Simulation summary

NaGa(NH2)4 (space group P21/c)
functional: HSE06
computed monolayer band gap: 4.59 eV

ScUS4 (space group C2/m, no. 12)
functional: HSE06
computed monolayer band gap: 2.21 eV

Ti3SeBr7 (space group P3)
functional: HSE06
computed monolayer band gap: 2.35 eV

Tl2MnI2Br2 (space group C2/m, no. 12)
functional: HSE06
computed monolayer band gap: 3.70 eV

C6H6NNaO3S (space group P2_1/c, no. 14)
functional: r²SCAN+rVV10
computed monolayer band gap: 3.63 eV
computed smallest direct gap of the isolated layer: 3.72 eV

CaC2S2O6F6 (space group R-3, no. 148)
functional: HSE06
computed monolayer band gap: 8.49 eV

Cd(NO3)(OH)·H2O (space group Pbca, no. 61)
functional: HSE06
computed monolayer band gap: 5.42 eV

C32H28CaO14PbS4 (space group C2/m, no. 12)
functional: HSE06
computed monolayer band gap: 3.93 eV

ZrS3 (space group Cmcm)
functional: r²SCAN+rVV10
computed monolayer band gap: 1.49 eV
computed smallest direct gap of the isolated layer: 1.53 eV

Ba2SrIr (space group Cmmm, no. 65)
functional: r²SCAN+rVV10
computed monolayer band gap: 0.00 eV

BaSb2O4 (space group C2/m, no. 12)
functional: HSE06
computed monolayer band gap: 4.51 eV

PtTe2F (space group C2/m)
functional: HSE06
computed monolayer band gap: 0.95 eV

NbOCl2 (space group C2, no. 5)
functional: HSE06
computed monolayer band gap: 1.90 eV

Hf2TeSe3 (space group P-3m1, no. 164)
functional: HSE06
computed monolayer band gap: 0.70 eV

LiCe2Br6 (space group C2/m, no. 12)
functional: HSE06
computed monolayer band gap: 0.60 eV

C10H11CoNO8 (space group P2_1, no. 4)
functional: r²SCAN+rVV10
computed monolayer band gap: 1.47 eV
computed smallest direct gap of the isolated layer: 1.47 eV